Computed values

compound; case; method; remark; result
gas-phase reaction InH2(NCO) → InH + HNCO; -; CCSD(T)//PBE0-D3(BJ); not checked against measurements; enthalpy of reaction at 298 K 69.4 kJ/mol
lone Ir adatom on an Bi-doped Ir(111) surface (1/4 of top-layer sites substituted); -; DFT-PBEsol; "not checked against measurements; the adatom is metastable, as it's lower once it enters or rearranges the surface; it may sink or react before it hops; the added element's arrangement is assumed"; E_a for exchange with a surface atom 0.309 eV
polar o-phase (Pca21) HfO2 (010) film with 6 layers of metal ions and vacuum on both sides; polar axis: c, adsorbed HCl: 1 per face, cell area: 26 Å²; one-shot HSE06 on r2SCAN+rVV10 orbitals and geometries; "not checked against measurements; sensitive to the arrangement of H"; change in ionization potential relative to the bare film (from the bulk VBM, averaged over both surfaces) 0.67 eV
amorphous In-Ga-Zn-O (In:Ga:Zn = 3:1:2); "O atom (bonded to 1 In, 1 Ga and 1 Zn; 3.53 Å from the defect) at interstitial H (charge +1; as a hydroxyl; nearest metals Zn at 2.4 Å, In at 2.5 Å, In at 2.7 Å, Ga at 3.0 Å and In at 3.0 Å)"; DFT-r2SCAN; "not checked against measurements; a learned potential made the glass; without the cell's charged background, about 0.2 eV higher per unit of positive charge; with the core hole its sign may differ"; "initial-state ΔBE(O 1s) vs. the O mean in the defect-free film -0.14 eV; initial-state oxygen 1s core-electron binding energy minus that of the same atom without the defect 0.20 eV"
bare TiN(100); "surface Ti atom (bonded to 5 N, and to Cl of the adsorbate; 0.1 Å below the adsorbate-free surface's top heavy atom; one of 2 alike) beside intact adsorbed SiH2Cl2, coverage 0.86 per nm²"; r2SCAN ΔSCF on r2SCAN+rVV10 geometries; "its lab check passed, but had no case like this; at best metastable, as a reacted form is lower"; "ΔE_B(Ti 2p3/2) relative to the substrate line -0.01 eV; initial-state contribution to the Ti 2p3/2 core-level shift relative to the substrate peak 0.07 eV; core-hole screening contribution to the Ti 2p3/2 BE shift relative to the substrate signal -0.08 eV"
amorphous In-Zn oxide (In:Zn = 1:3); "O atom (bonded to 2 In and 2 Zn; 3.73 Å from the defect) at interstitial H (charge +1; as a hydroxyl; nearest metals Zn at 2.4 Å, Zn at 2.4 Å, Zn at 2.4 Å, In at 2.5 Å and In at 2.7 Å)"; DFT-r2SCAN; "such values missed their lab check; a learned potential made the glass"; "C_Q(¹⁷O) 1.10 MHz; asymmetry η_Q of the quadrupole coupling tensor 0.79"
the reaction SiH3Cl* → SiH3* + Cl* on Si/Ti-terminated Ti5Si3(0001); -; harmonic transition-state theory on optB88-vdW//rev-vdW-DF2; "the same calculation in rev-vdW-DF2 missed its lab check on barriers; the program warned about an electronic state; an earlier saddle may be higher; it probably has a faster way to split; no saddle, and the path may rise further"; "log10(k_f/s⁻¹) at 200 °C 12.7; log10(k_f/s⁻¹) at 300 °C 12.8; log10(k_f/s⁻¹) at 400 °C 12.8; lg(k_rev/s⁻¹) at 300 °C, site-normalised, unit coverages -0.1; log₁₀ of the surface reaction probability per collision from the gas phase at 300 °C 0.0"
bare InP(110); "C atom (in C3H9Si; bonded to 3 H and Si; one of 3 alike) of the adsorbed product of the step SiMe3(NMe2) → SiMe3* + NMe2*, coverage 0.68 per nm²"; r2SCAN ΔSCF on r2SCAN+rVV10 geometries; "its lab check passed, but had no case like this; the product may have lower forms"; C 1s BE (vs. E_vac of the adsorbate-free surface, one-point calibration to experiment) 288.87 eV
reaction cyclo[C(CH3)CH2CHCHCHCH]* → PhMe* + H* on Mo(110); -; harmonic transition-state theory on r2SCAN+rVV10//rev-vdW-DF2; the same calculation in rev-vdW-DF2 missed its lab check on barriers; "log10(k_f/s⁻¹) at 200 °C 13.0; log10(k_f/s⁻¹) at 300 °C 13.1; log10(k_f/s⁻¹) at 400 °C 13.1; lg(k_rev/s⁻¹) at 300 °C, site-normalised, unit coverages 3.9"
a-InGaZnO4 obtained at a quenching rate of 270 K ps⁻¹; O atom (bonded to 2 In, 1 Ga and 1 Zn at 1.85 to 2.57 Å), quenched, defect-free, sample ID 6; r2SCAN with semicore states; "such values missed their lab check; a learned potential made the glass"; C_Q(¹⁷O) 2.10 MHz
bare (110) face of tungsten; "reaction MoCl5 → MoCl4* + Cl* at a full inhibitor layer of butanethiol (bound by BuSH → C4H9* + S* + ½ H2; 2.7 per nm²), less one molecule per cell,, in-plane cell area 1.48 nm², pressure of the gas 10 Pa"; transition-state theory on rev-vdW-DF2//r2SCAN+rVV10; "not checked against measurements; an unconfirmed saddle; the product can fall back, so it assumes a further step that takes 1 s; with estimated vibrations"; "lg(r_net / s⁻¹) per site, competing pathways excluded, T = 250 °C 1.3; lg(r_net / s⁻¹) per site, competing pathways excluded, T = 400 °C 1.2; lg(r_net / s⁻¹) per site, competing pathways excluded, T = 550 °C 1.2"
GaN (gallium(III) nitride); phosphorus incorporated on the nitrogen sublattice, total spin moment of 1 μB in the +1 charge state and 0 μB in the 0 charge state; DD-r2SCAN; -; "mass-weighted atomic displacement between the relaxed +1 and 0 charge states 1.25 amu^½ Å; largest shift in atomic position between the relaxed +1 and 0 charge states 0.07 Å"